DFT results

Within AM05, 2H-copper aluminum oxide (P6_3/mmc) is found to have a calculated widest gap near the Fermi level of 1.936 eV and a calculated gap between filled and empty levels of 1.936 eV.

Within HSE03, a sheet of CrCoS2Br2 is found to have a largest spin moment on one atom of 3.059 μB.